Simulation summary

Hf2N2S (space group P-3m1), nitrogen vacancy, at the allowed chemical potentials that minimize its formation energy; r2SCAN with HSE06 band edges (remark: further charges may be stable); energy of formation for net charge +3 with the electron chemical potential at the VBM -1.69 eV; energy of formation for net charge +2 with the electron chemical potential at the VBM -1.34 eV; energy of formation for net charge +1 with the electron chemical potential at the VBM -0.77 eV; energy of formation for net charge 0 with the electron chemical potential at the VBM 0.98 eV
CoAgO2 (space group P63/mmc), lithium-for-silver substitution, lattice site 2a (0 0 0), growth environment most favourable for its incorporation; r2SCAN with HSE06 band edges; energy of formation for net charge 0 with the electron chemical potential at the VBM 1.32 eV
Cd2SeS (space group P3m1), hydrogen interstitial, at the allowed chemical potentials that minimize its formation energy; r2SCAN+rVV10 with HSE06 band edges (remark: further charges may be stable); energy of formation for net charge +1 with the electron chemical potential at the VBM 0.40 eV; energy of formation for net charge -1 with the electron chemical potential at the VBM 3.76 eV
hexagonal RbMgF3 (space group P63/mmc), Cl on F's site, site 6h at 0.52 0.04 0.25, in the growth that favours it most; r2SCAN with HSE06 band edges; energy of formation for net charge +2 with the electron chemical potential at the VBM -0.36 eV; energy of formation for net charge +1 with the electron chemical potential at the VBM -0.06 eV; energy of formation for net charge 0 with the electron chemical potential at the VBM 1.49 eV